First-principles data

CsKSnClF3 (Pnma) | r2SCAN+rVV10 | energy above competing phases: 35 meV/atom